a CaScTiPt2(100) slab in I-4m2, #119 (10.9 Å film) was studied in r2SCAN+SOC, where its density of states within about 0.2 eV of the Fermi level equals 0.947 states/eV per atom.
Se-site As (AsSe) in ordered Hg0.5Zn0.5Se in P-4m2, #115 (1 in 16) was studied in HSE06 hybrid DFT (remark: doubtful: it includes the strain energy of another functional's geometry), where its substitution energy equals 1.99 eV.
a TiV4Pt5(110) slab in P4/mmm, #123 (5.7 Å film) was studied in r2SCAN+D3(BJ), where its net moment equals 0.98 μB/atom.
a CaTl2Br4(001) slab in C2/m, #12 (15.8 Å film) was studied in sX-LDA, where its theoretical band gap equals 3.99 eV.
Within r2SCAN meta-GGA, Ba2Pt4GeSb3 in P-4m2, #115 is found to have a volume of 23.5 Å³/atom.
Within DFT (PBEsol), a SrLaGe4(100) slab in I-4m2, #119 (4.5 Å film) is found to have a surface energy of 0.86 J/m2.
The (010) surface of BaZnO2 in Pna21 (11.0 Å film) was studied in r2SCAN+D3(BJ), where its ionization energy equals 3.81 eV.
Within TM, Zn13AgTi14O42 in R3, #146 is found to have a largest spin moment on one atom of 0.397 μB.
Within HSEsol, a (110)-oriented film of BaPdS2 (about 11 Å thick) is found to have an ionization energy of 4.17 eV.
a MgCu2SiSSe3(010) slab in Cm, #8 (7.9 Å film) was studied in SCAN+rVV10 (remark: doubtful: it includes the strain energy of another functional's geometry), where its surface energy equals 0.70 J/m2.
Within r2SCAN meta-GGA, a CuGaOS(001) slab in P2_1/c, #14 (14.7 Å film) is found to have an electron affinity of 4.01 eV.
a Hf2MoPtSi2(110) slab in Pmn2_1, #31 (9.7 Å film) was studied in r2SCAN+rVV10, where its density of states within about 0.2 eV of the Fermi level equals 0.693 states/eV per atom.